{"formula": "Ir(hfac)(CO)2* → Ir(CF3C(O)CC(CF3)O)(CO)2* + H* on Ir(111) with 15.5 Zn atoms nm⁻² preadsorbed", "case": "1.61 nm² cell, hfac: hexafluoroacetylacetonate", "xc": "harmonic transition-state theory on rev-vdW-DF2", "remark": "this method missed its lab check on clean surfaces' barriers; may be too fast, as any rise to the separated fragments isn't counted", "log10 of the forward rate coefficient in s⁻¹ at 200 °C": -7.9, "log10 of the forward rate coefficient in s⁻¹ at 300 °C": -4.0, "log10 of the forward rate coefficient in s⁻¹ at 400 °C": -1.3, "log₁₀ of the surface reaction probability per collision from the gas phase at 300 °C": -12.9}
{"formula": "reaction Rh(C2H4)2(Cp)* → Rh(C2H4)(Cp)* + C2H4* on Rh(111) precovered with 12.7 H per nm²", "case": "surface cell area 1.57 nm²", "xc": "harmonic transition-state theory on rev-vdW-DF2", "remark": "this method missed its lab check on clean surfaces' barriers; only an estimate, as no saddle converged; may be too fast, as any rise to the separated fragments isn't counted", "log10 of the forward rate coefficient in s⁻¹ at 200 °C": 2.0, "log10 of the forward rate coefficient in s⁻¹ at 300 °C": 4.3, "log10 of the forward rate coefficient in s⁻¹ at 400 °C": 5.9}
{"formula": "*H2O2 → *OOH + *H on CO*-precovered Mo(110), 12.5 CO* nm⁻²", "case": "surface cell area 1.12 nm²", "xc": "harmonic transition-state theory on optB88-vdW//rev-vdW-DF2", "remark": "the same calculation in rev-vdW-DF2 missed its lab check on clean surfaces' barriers; the barrier may be far too high, as the path may not begin at the reactant's lowest pose; only an estimate, as no saddle converged; may be too fast, as any rise to the separated fragments isn't counted; a reactant or product has no intact minimum", "log10 of the forward rate coefficient in s⁻¹ at 200 °C": 8.1, "log10 of the forward rate coefficient in s⁻¹ at 300 °C": 9.0, "log10 of the forward rate coefficient in s⁻¹ at 400 °C": 9.7}
{"formula": "the reaction Ru(acac)2(CO)2* → Ru(CH3C(O)CHC(CH2)O)(acac)(CO)2* + H* on Al/Ru-terminated RuAl(110)", "case": "acac: acetylacetonate", "xc": "harmonic transition-state theory on r2SCAN+rVV10//rev-vdW-DF2", "remark": "the same calculation in rev-vdW-DF2 missed its lab check on barriers; the slab's lower magnetic state isn't used", "log10 of the forward rate coefficient in s⁻¹ at 200 °C": 13.0, "log10 of the forward rate coefficient in s⁻¹ at 300 °C": 13.1, "log10 of the forward rate coefficient in s⁻¹ at 400 °C": 13.1, "log10 of the backward rate constant in site⁻¹ s⁻¹ at 300 °C and unit coverages": 1.2, "log₁₀ of the surface reaction probability per collision from the gas phase at 300 °C": 0.0}
{"formula": "*(CH3)3CNH2 → *CH3C(CH2)(CH3)NH2 + *H on Ru(0001) predosed with chlorine to 5.9 atoms nm⁻²", "case": "surface cell area 1.02 nm²", "xc": "harmonic transition-state theory on r2SCAN+rVV10//rev-vdW-DF2", "remark": "the same calculation in rev-vdW-DF2 missed its lab check on clean surfaces' barriers; may be too fast, as any rise to the separated fragments isn't counted", "log10 of the forward rate coefficient in s⁻¹ at 200 °C": 3.8, "log10 of the forward rate coefficient in s⁻¹ at 300 °C": 5.3, "log10 of the forward rate coefficient in s⁻¹ at 400 °C": 6.3}